At the r²SCAN+rVV10 level, a SnO (001)/MgO (100) stack shows a work per unit area to separate the interface into two free surfaces of 0.29 J/m², a minimum distance across the interface d_min of 3.51 Å and an interfacial dipole energy of 0.00 eV.

At the r²SCAN+rVV10 level, an Au (111)/C-terminated ζ-Fe2N-type W₂C (110) stack shows a reversible work per unit area to separate the interface into two free surfaces of 2.18 J/m², a Wad (capped at 2γ_metal) of 2.18 J/m², a contact angle (CA) of 39 deg and an interfacial distance of 2.15 Å.

At the r²SCAN+rVV10 level, Cmcm Pd3S(001) on I41/amd TiO2(101) (remark: this method failed a lab check: work of separation) shows a work per unit area to separate the interface into two free surfaces of 0.78 J/m².

According to r²SCAN+rVV10, a Rh (111)/spinel-type ZnAl₂O₄ (001) stack (remark: this method failed a lab check: a work of adhesion's change between two substrates) has a reversible work per unit area to separate the interface into two free surfaces of 1.13 J/m², a Wad (capped at 2γ_metal) of 1.13 J/m² and a contact angle (CA) of 125 deg.

According to r²SCAN+rVV10, an AlInAs₂ (112) [zincblende (110)]/CdSnAs₂ (110) stack, coincidence cell 3 has a reversible work per unit area to separate the interface into two free surfaces of 1.46 J/m², a closest atomic contact across the interface of 2.44 Å and a dipole at the interface of 0.04 eV.

According to r²SCAN+rVV10, P-3m1 HfTe2(0001) on P4/ncc Sr3SiO5(100) (remark: this method failed a lab check: work of separation) has a work per unit area to separate the interface into two free surfaces of 0.34 J/m².

According to r²SCAN+rVV10, a MoP (101̄0)/Cu (100) stack has a work per unit area to separate the interface into two free surfaces of 3.03 J/m², a minimum distance across the interface d_min of 2.21 Å and a Φ(MoP) − Φ(Cu) of 0.73 eV.

According to r²SCAN+rVV10, a Ta (110)/C40-type TaSi₂ (112̄1) stack (remark: this method failed its lab check) has a reversible work per unit area to separate the interface into two free surfaces of 4.34 J/m², a Wad (capped at 2γ_metal) of 4.34 J/m² and a contact angle (CA) of 59 deg.

At the r²SCAN+rVV10 level, a Ti₂GaC (0001)/Cr₃C (010) stack shows a work per unit area to separate the interface into two free surfaces of 5.66 J/m², a minimum distance across the interface d_min of 2.50 Å and a Φ(Ti₂GaC) − Φ(Cr₃C) of 0.06 eV.

At the r²SCAN+rVV10 level, a Cu₃Al (001)/Ge₂Sb₂Te₅ (0001) stack (remark: this method failed a lab check: work of separation) shows a work per unit area to separate the interface into two free surfaces of 0.85 J/m².

According to r²SCAN+rVV10, F-43m BP(110) on P42/nmc HfO2(100) has a work per unit area to separate the interface into two free surfaces of 1.24 J/m², a minimum distance across the interface d_min of 1.42 Å and an interfacial dipole energy of 2.51 eV.

According to r²SCAN+rVV10, R-3c Al2O3(01-12) on Pna21 LiB3O5(100) has a work per unit area to separate the interface into two free surfaces of 1.40 J/m², a minimum distance across the interface d_min of 1.40 Å and an interfacial dipole energy of -0.56 eV.

At the r²SCAN+rVV10 level, P4/mbm Nb3Si2(100) on Cmcm YSi(111) shows a work per unit area to separate the interface into two free surfaces of 2.77 J/m², a minimum distance across the interface d_min of 2.41 Å and a Φ(Nb₃Si₂) − Φ(YSi) of -0.23 eV.

According to r²SCAN+rVV10, a Ta₂AlC (0001)/Ti (0001) stack has a work per unit area to separate the interface into two free surfaces of 5.10 J/m², a minimum distance across the interface d_min of 2.69 Å and a Φ(Ta₂AlC) − Φ(Ti) of 0.48 eV.

According to r²SCAN+rVV10, a TiW (100) [bcc (100)]/hexagonal CdSe (101̄0) stack (remark: this method failed a lab check: work of separation) has a work per unit area to separate the interface into two free surfaces of 1.91 J/m².

At the r²SCAN+rVV10 level, a cubic SrZrO₃ (100)/tetragonal BaTiO₃ (100) stack shows a work per unit area to separate the interface into two free surfaces of 3.17 J/m², a minimum distance across the interface d_min of 1.91 Å and an interfacial dipole energy of -2.47 eV.

At the r²SCAN+rVV10 level, a Rh (001)/C49-type HfSi₂ (101) stack (remark: this method failed its lab check) shows a reversible work per unit area to separate the interface into two free surfaces of 4.95 J/m², a Wad (capped at 2γ_metal) of 4.95 J/m² and a contact angle (CA) of 53 deg.

According to r²SCAN+rVV10, a Cu₃NbSe₄ (110)/AgSbF₆ (110) stack has a work per unit area to separate the interface into two free surfaces of 0.31 J/m², a minimum distance across the interface d_min of 2.00 Å and an interfacial dipole energy of -0.85 eV.

At the r²SCAN+rVV10 level, Cmcm Gd3NbO7(010) on P42/nmc ZrO2(001) shows a work per unit area to separate the interface into two free surfaces of 1.85 J/m², a minimum distance across the interface d_min of 2.10 Å and an interfacial dipole energy of 0.23 eV.

At the r²SCAN+rVV10 level, a Pd (001)/anti-anatase-type Mo₂N (001) stack (remark: this method failed its lab check) shows a reversible work per unit area to separate the interface into two free surfaces of 3.69 J/m², a Wad (capped at 2γ_metal) of 3.69 J/m² and a contact angle (CA) of 41 deg.

According to r²SCAN+rVV10, a Cu₃Au (111)/sinoite-type Si₂N₂O (010) stack (remark: this method failed its lab check) has a reversible work per unit area to separate the interface into two free surfaces of 1.65 J/m², a Wad (capped at 2γ_metal) of 1.65 J/m² and a contact angle (CA) of 89 deg.

At the r²SCAN+rVV10 level, Pm-3m RuAl(110) on Cmce CoGe2(110) shows a work per unit area to separate the interface into two free surfaces of 3.51 J/m², a minimum distance across the interface d_min of 2.34 Å and a Φ(RuAl) − Φ(CoGe₂) of 0.20 eV.

At the r²SCAN+rVV10 level, a Ni₃B (011)/Y₂MoO₆ (010) stack (remark: this method failed a lab check: work of separation) shows a work per unit area to separate the interface into two free surfaces of 1.74 J/m².

At the r²SCAN+rVV10 level, a TaSi₂ (101̄1)/NiGe (101) stack shows a work per unit area to separate the interface into two free surfaces of 3.13 J/m², a minimum distance across the interface d_min of 2.12 Å and a Φ(TaSi₂) − Φ(NiGe) of -0.12 eV.

According to r²SCAN+rVV10, R-3c Zr3O(0001) on P3121 Se(10-10) (remark: this method failed a lab check: work of separation) has a work per unit area to separate the interface into two free surfaces of 4.48 J/m².

According to r²SCAN+rVV10, Pm-3m MgAg(110) on Fm-3m Ag(110) has a work per unit area to separate the interface into two free surfaces of 2.01 J/m², a minimum distance across the interface d_min of 2.67 Å and a Φ(MgAg) − Φ(Ag) of -0.14 eV.

According to r²SCAN+rVV10, a Dy₂O₃ (110)/Si (110) stack has a work per unit area to separate the interface into two free surfaces of 2.07 J/m², a minimum distance across the interface d_min of 1.71 Å and an interfacial dipole energy of -3.35 eV.

According to r²SCAN+rVV10, a Mo (110)/W-terminated tungsten carbide-type WC (0001) stack has a reversible work per unit area to separate the interface into two free surfaces of 6.15 J/m², a Wad (capped at 2γ_metal) of 6.15 J/m², a contact angle (CA) of 35 deg and an interfacial distance of 2.33 Å.

At the r²SCAN+rVV10 level, a NiSi₂ (110)/Zr₃Ge (100) stack shows a work per unit area to separate the interface into two free surfaces of 3.43 J/m², a minimum distance across the interface d_min of 2.60 Å and a Φ(NiSi₂) − Φ(Zr₃Ge) of 1.21 eV.

According to r²SCAN+rVV10, an In (101)/wurtzite-type GaN (112̄0) stack (remark: this method failed its lab check) has a reversible work per unit area to separate the interface into two free surfaces of 1.17 J/m², a Wad (capped at 2γ_metal) of 1.03 J/m² and a contact angle (CA) of 0 deg.

According to r²SCAN+rVV10, an Ir (001)/rutile-type OsO₂ (110) stack has a reversible work per unit area to separate the interface into two free surfaces of 2.67 J/m², a Wad (capped at 2γ_metal) of 2.67 J/m², a contact angle (CA) of 104 deg and an interfacial distance of 1.60 Å.

At the r²SCAN+rVV10 level, an In (101)/rock salt-type VN (110) stack shows a reversible work per unit area to separate the interface into two free surfaces of 1.87 J/m², a Wad (capped at 2γ_metal) of 1.03 J/m², a contact angle (CA) of 0 deg and an interfacial distance of 2.13 Å.